| Formula | Space group | Method | Bulk modulus [GPa] |
|---|---|---|---|
| VWN2 | P-62m | PBEsol | 388 |
| cesium orthoborate (Cs3BO3) | P63/m | PBEsol | 10 |
| CaPb3F8 | Pm-3m | r2SCAN | 80 |
| ZrTaGe2Si2 | C2/m | PET-OMAD-S (machine-learned potential) | 128 |
| Ba2ZnO3 | Pnma | PBEsol | 77 |
| Pt2AuIn | P4/mmm | r2SCAN | 191 |
| ZrSnPt3Se10 | P3m1 | HSE06+D3(BJ) | 59 |
| InGaB2P4 | Amm2 | HISS | 119 |